ilmenite-type lithium metaarsenate
functional: r²SCAN
bulk modulus B_0: 105 GPa

alpha-hafnium nitride iodide
functional: HSE06+D3
computed VBM–CBM gap: 2.62 eV

CrB-type PtZr, wavelength: 633, thickness: 10
functional: PBEsol
lowest principal plasma energy: 3.48 eV
ratio of the two largest principal plasma energies (smaller/larger): 0.77
optical reflectance for 633 nm light: 52 %
−Re(ε)/Im(ε) at a wavelength of 633 nm: 0.00
L* value: 76
a* (redness/greenness): 1

LiKSi2O5 [P2_1]
functional: r²SCAN
computed minimum direct energy gap: 5.62 eV